Computed values

Q: What does PBE0@PBE give for CsCdAs3O6 (space group R3, rhombohedral)?
A: The calculated energy gap is 4.57 eV.

Task: estimate the RPBE result for PbCaZr2O6 (space group P4/mmm, tetragonal).
Answer: calculated energy gap 2.93 eV

Task: estimate the optB88-vdW result for hafnium disilicide (HfSi2) (space group Fm-3m, cubic).
Answer: calculated energy gap 0.00 eV
In the lab, HfSi2 (Cmcm) shows a band gap of 0 eV (metallic, no gap).

Q: What does DFT-PBEsol give for LiAg2Cd (space group Fm-3m, cubic)?
A: The calculated energy gap is 0.00 eV.